crystal, symmetry, system, theory, ionization potential [eV]
CsGeSbBr6, P312, "(11-20) facet, 3.6-Å-thick slab", HSEsol, 6.46
Ca2LaBiO6, R-3, "(11-20) surface, 9.0 Å film", PBEsol+D3(BJ), 5.35